{"compound": "TaW₃", "system": "(010) thin film, film thickness ~9 Å, {110}-oriented with respect to the parent cubic axes, Ti in place of the outermost Ta", "method": "r2SCAN", "work function [eV]": 4.74}
{"compound": "CaMg8", "space_group": "I4/mmm", "system": "Li substituting for Mg (next to 1 Ca and 11 Mg), 1 in 24", "method": "HSE06", "density of states within about 0.4 eV of the Fermi level [states/eV per atom]": 0.418}